Computed values

Calculations on CaZnGe2O6 (R-3) with mBJ (remark: doubtful) yield a reciprocal of the direction-averaged inverse hole effective mass of 2.954 mₑ.